DFT results

With r2SCAN, we obtain for RhLaGe2 [Immm, #71] an ε″ (interband, 0.5 eV) of 45, an ε″ (interband, 0.75 eV) of 36, an ε″ (interband, 1 eV) of 28, an ε″ (interband, 1.25 eV) of 22, an ε″ (interband, 1.5 eV) of 20 and an ε″ (interband, 2 eV) of 17.
Calculations on AlAu4Zr5 [P4/mmm, #123] with r2SCAN yield a 11 component of the elastic stiffness tensor in Voigt notation of 132 GPa, a 12 component of the elastic stiffness tensor in Voigt notation of 101 GPa, a 13 component of the elastic stiffness tensor in Voigt notation of 115 GPa, a 33 component of the elastic stiffness tensor in Voigt notation of 189 GPa, a 44 component of the elastic stiffness tensor in Voigt notation of 76.0 GPa and a 66 component of the elastic stiffness tensor in Voigt notation of 37.5 GPa.
With r2SCAN+rVV10, we obtain for C26H32N2O8 [P-1, #2] an EFG Vzz (N) of -8.28 ×10²¹ V/m², a quadrupole asymmetry parameter for nitrogen of 0.30, an abs(CQ) for N of 4.09 MHz and a highest pure quadrupole resonance frequency of nitrogen of 3.37 MHz.
Calculations on MnCo5MgO12 [P1, #1] with HSE06 yield a computed energy gap of 2.58 eV.
Calculations on NaInI4O12 [P2_1/c, #14] with r2SCAN+rVV10 yield a shortest I–O bond length of 1.79 Å, a shortest In–O bond length of 2.13 Å and a shortest Na–O bond length of 2.24 Å.
With r2SCAN, we obtain for Rh2PtSn4 [R-3m] a real relative permittivity (n² − k²) at 633 nm of -0.65 and an imaginary permittivity ε″ at 633 nm of 13.
Calculations on La5BiTe4 [I4/mmm] with r2SCAN+rVV10 yield a ρλ product along the least favorable axis of 22.4 ×10⁻¹⁶ Ω m².
Calculations on MoWTeSeS2 [P3m1, #156] with r2SCAN+rVV10 yield a number of electrons in occupied 5d states per W atom of 5.1, a band center ε_5d − EF of occupied W states of -3.56 eV, a number of electrons in occupied 4d states per Mo atom of 5.2, a band center ε_4d − EF of occupied Mo states of -3.78 eV, a number of electrons in occupied 5s states per Te atom of 1.8 and a band center ε_5s − EF of occupied Te states of -11.58 eV.
Calculations on GaCuPdMn [F-43m, #216] with r2SCAN yield a reflectance dip wavelength of 460 nm and a minimum reflectance of the dip of 30 %.
Calculations on Co3Sc [P6_3/mmc, #194] with r2SCAN yield a number of electrons in occupied 3d states per Sc atom of 2.0, a band center ε_3d − EF of occupied Sc states of -2.33 eV, a number of electrons in occupied 3d states per Co atom of 7.8 and a band center ε_3d − EF of occupied Co states of -2.79 eV.
Calculations on Fe11WLa [Imm2, #44] with r2SCAN yield a volume of 13.8 Å3/atom.
Calculations on PrLaK2S4 [P2/m, #10] with r2SCAN+rVV10 shifted to the HSE06 gap yield an index of refraction at 589 nm for light polarized perpendicular to the ab-plane of 2.16, a refractive index na at 589 nm of 2.31 and a refractive index n along [010] at λ = 589 nm of 2.31.
Calculations on Al2GaCu2 [Pmmn, #59] with r2SCAN yield a density of electronic states at εF of 0.17 per eV per atom.
Calculations on Pb2RuO5 [I4mm] with r2SCAN+rVV10 yield an E_hull of 116 meV/atom, a cohesion energy of 4.51 eV per atom, a density of 7.08 g/cm³ and a heat of formation with spin-orbit effects included of -1.052 eV per atom.
With r2SCAN, we obtain for Ga6ZrSc2 [P6/mmm, #191] an abs(CQ) for Zr of 21.0 MHz, a highest pure quadrupole resonance frequency of zirconium of 6.31 MHz, an EFG Vzz (Ga) of 3.46 ×10²¹ V/m², a quadrupole asymmetry parameter for gallium of 0.03, an abs(CQ) for Ga of 14.3 MHz and a highest pure quadrupole resonance frequency of gallium of 7.15 MHz.
With r2SCAN+rVV10, we obtain for Bi2ScBa [C2/m, #12] an ε″ (interband, 0.5 eV) of 8.2, an ε″ (interband, 0.75 eV) of 3.6, an ε″ (interband, 1 eV) of 4.2, an ε″ (interband, 1.25 eV) of 6.1, an ε″ (interband, 1.5 eV) of 9.6 and an ε″ (interband, 2 eV) of 11.